Simulation summary

ThPuP2 (R-3m)
functional: r²SCAN
modulus of the Pu atomic spin moment with SO coupling: 4.61 Bohr magnetons

hexagonal CoIn6Sn2 (No. 189)
functional: r²SCAN
modulus of the Co atomic spin moment with SO coupling: 0.62 Bohr magnetons

Fr2RbZnF6 (Fm-3m)
functional: r²SCAN
modulus of the Zn atomic spin moment with SO coupling: 0.27 Bohr magnetons
total spin magnetization with SOC: 1.00 μB per formula unit

hexagonal FeNi6Sn (No. 187)
functional: r²SCAN
modulus of the Fe atomic spin moment with SO coupling: 3.29 Bohr magnetons
modulus of the Ni atomic spin moment with SO coupling: 0.55 Bohr magnetons
total spin magnetization with SOC: 6.14 μB per formula unit